Computed values

Q: What does PET-OMAD-S (machine-learned potential) give for ordered In0.5Ga0.5As0.25P0.75 [Fmm2]?
A: The volume is 23 Å³ per atom.

Task: estimate the DFT (r2SCAN) result for a neutral Mo interstitial in Mo2S3Se [P3m1] (24-atom cell) (remark: doubtful: the moment doesn't fit the electron count, so bands are partly filled on this k-mesh).
Answer: net spin moment of the cell 0.875 μB and largest spin moment on one atom 0.386 μB

Task: estimate the DFT-PBE result for a (11-20)-oriented CuPt-ordered In0.5Ga0.5As surface [R3m] (4.2 Å film).
Answer: surface energy 0.4 J/m²

Task: estimate the PET-OMat-S (machine-learned potential) result for a (11-20)-oriented Al3CuAg surface [P3m1] (6.3 Å film).
Answer: surface energy 0.8 J/m²

Task: estimate the HSE06@PBE result for a (11-20)-oriented Ga2CS surface [R3m] (7.0 Å film).
Answer: theoretical smallest direct gap 1.883 eV

Task: estimate the DFT-PBE result for Pb substituting for In (site 3 of 3) in InGaP2 [P3m1] (1 in 9).
Answer: lattice constant a 4.081 Å, lattice constant c 20.00 Å, mean distance from the doped site to its 4 nearest neighbours 2.668 Å and change in volume per atom 1.554 %

Q: What does PW91 give for a (100)-oriented RuWO4 surface [Cmmm] (13.6 Å film) (remark: doubtful: it includes the strain energy of another functional's geometry)?
A: The surface energy is 1.2 J/m².

Q: What does SevenNet-0 (machine-learned potential) give for the (001) surface of TiAl2 [Cmcm] (5.6 Å film)?
A: The surface energy is 1.4 J/m².

Task: estimate the PET-OMat-S (machine-learned potential) result for neutral N_{C} in Ti2CN [R-3m] (28-atom cell, from the pure elements).
Answer: formation energy -1.7 eV

Task: estimate the revPBE result for a (010)-oriented AlSc2YN4 surface [Cm] (6.3 Å film) (remark: doubtful: it includes the strain energy of another functional's geometry).
Answer: surface energy 2.1 J/m²

Q: What does PBE+D3(BJ) give for SnNbS4 [P2/m]?
A: The mean spacing of the layers is 5.599 Å.

Q: What does DFT-PBEsol give for a (110)-oriented Mo surface [Im-3m] (6.6 Å film)?
A: The density of states within about 0.2 eV of the Fermi level is 0.980 states/eV per atom.

Q: What does PBE0@PBE give for a (11-20)-oriented ordered Sn0.5Si0.5C surface [P3m1] (6.7 Å film)?
A: The electron affinity is 3.7 eV.

In the lab, Si3N4 (phase not stated) shows a mean surface energy of 1.8 J/m² (clean powder).
Q: What does PET-OMAD-S+D3(BJ) (machine-learned potential) give for a (0001)-oriented β-Si3N4 surface (7.3 Å film)?
A: The surface energy is 3.2 J/m².

Task: estimate the DFT-PBEsol result for W_{Zr} in rock salt ZrN [Fm-3m] (1 in 16).
Answer: lattice constant a 4.534 Å, mean distance from the doped site to its 6 nearest neighbours 2.251 Å and change in volume per atom -1.185 %

Task: estimate the DFT-PBE result for NiCoGe2 [Pmn2_1].
Answer: formation energy -0.3 eV per atom

Task: estimate the PET-MAD-S 1.6 (machine-learned potential) result for neutral V_{Ge} (site 1 of 2) in ordered Sn0.2Ge0.2Si0.6 [R3m] (30-atom cell, from the pure elements).
Answer: formation energy 3.9 eV

Task: estimate the DFT (LDA) result for As_{Se} in Pb3S2Se [P-3m1] (1 in 4).
Answer: lattice constant a 4.152 Å and mean distance from the doped site to its 6 nearest neighbours 2.935 Å

Task: estimate the DFT-PBE result for HgZnTe2 [P3m1].
Answer: formation energy -0.3 eV per atom

Q: What does BLYP give for La2AuCuSe4 [Pma2] (remark: doubtful: it includes the strain energy of another functional's geometry)?
A: The formation energy is -1.3 eV per atom.

Q: What does optB88-vdW give for neutral Te_{Se} (site 3 of 4) in WSeTe [P3m1] (36-atom cell, from the pure elements) (remark: doubtful: it includes the strain energy of another functional's geometry)?
A: The formation energy is 0.9 eV.

Q: What does PW91 give for a (111)-oriented C surface [Fd-3m] (12.3 Å film, hydrogen-capped)?
A: The ionization potential is 3.6 eV.

Task: estimate the DFT (LDA) result for a sheet of TiSnSe4 [C2/m] (2 layers).
Answer: cleavage energy 0.3 J/m²

Q: What does PBE+D3(BJ) give for a sheet of Bi3SbSe3Te3 [Cm] (2 layers) (remark: doubtful)?
A: The ionization potential is 5.1 eV.